Computed values

With r2SCAN meta-GGA, we obtain for an O atom (neighbours Zn at 1.98 Å (which has 4 O), In at 2.08 Å (5 O), In at 2.13 Å (4 O), Ga at 2.32 Å (4 O); 2.23 Å from the defect) at an O vacancy (charge 0; the missing O was bonded to 1 In, 2 Ga and 1 Zn; nearest metals Ga at 1.5 Å, Ga at 1.7 Å, Zn at 2.2 Å, In at 2.4 Å and Ga at 3.5 Å) in amorphous InGaZnO4 (remark: not checked against measurements; a learned potential made the glass; with the core hole its sign may differ) an initial-state O 1s core-level binding energy shift relative to the O average in the defect-free film of 0.50 eV and an initial-state O 1s core-level shift (CLS) from the same atom's binding energy in the pristine structure of 0.72 eV.